Calculations on an O vacancy near the interface of amorphous Al2O3 on bixbyite In2O3(001) (0.0 Å into the bixbyite In2O3 from interface 1, at a site bonded to 1 Al + 2 In) with HSE06 (remark: one site in one model; not converged with the cell's size; this method missed its lab check) yield a spacing of the (q/q−1) and (q+1/q) charge transition levels, U_eff = ε(q/q−1) − ε(q+1/q), at q = +1 of -0.70 eV.
Calculations on a single Ru adatom on two layers of pseudomorphic Ag on W(110) with RPBE (remark: not checked against measurements; a lower route may have been missed; a lower site may have been missed; the adatom is partly embedded, or the surface buckles under it; probably depends on the cell's size; the added element's arrangement is assumed) yield a lowest hopping diffusion barrier of 0.323 eV and an activation energy for adatom exchange with a surface atom of 0.468 eV.
Calculations on the gas-phase ion-pair formation e⁻ + C2F3 → CF2⁻ + CF⁺ + e⁻ (parent molecule: trifluorovinyl radical) with CCSD(T)//ωB97X-D3(BJ) (remark: not checked against measurements) yield a minimum energy thermochemically required for the reaction at 0 K of 11.62 eV.
With PBE0-D3(BJ), we obtain for the gas-phase reaction Ag(NH2) → Ag + NH2 (remark: not checked against measurements) a ΔH$_{diss}$(298 K) of the bond of 170.3 kJ mol⁻¹ and a ΔrS(298 K, 1 bar) of 108 J/(mol K).